The reaction Ru(PhEt)(Et-chd) → Ru(PhEt)* + Et-chd (Ru(PhEt)(Et-chd) = (1-ethyl-1,4-cyclohexadiene)(ethylbenzene)ruthenium) at a full inhibitor layer of acetic acid (bound by AcOH + OH* → C2H3O2* + H2O; 3.4 per nm²), less one molecule per cell, on OH-terminated amorphous SiO₂ (4.1 OH nm⁻²) (1.45 nm² cell, gas at 10 Pa) was studied in transition-state theory on HSE06-D3(BJ)//r2SCAN+rVV10 (remark: not checked against measurements; crowded by its periodic images; from a constrained structure, not a true saddle; one patch of a glass that a learned potential made; the constraint may raise the top; the slab has a lower form; the true top may be higher; with estimated vibrations), where its Arrhenius activation energy of the reaction from the adsorbed state (250 °C) equals 2.65 eV and its log10 of the rate constant of the reaction from the adsorbed state in s⁻¹ (250 °C) equals -12.4.